We ran PBE+U on As₂BaFe₂O₈ (R-3, rhombohedral) and found that its ΔHf is -1.93 eV/atom.
We ran PBEsol on CoFe₂MnNi₈ (P4/mmm, tetragonal) (remark: doubtful: it includes the strain energy of another functional's geometry) and found that its ΔHf is -0.05 eV/atom.